Computed values

the RPA on a reaction (on r2SCAN's orbitals) run on breithauptite (NiSb) (P6₃/mmc), reaction: emptying_Sb finished: mean energy to give off all its Sb as a solid by the RPA = 0.58 eV per Sb atom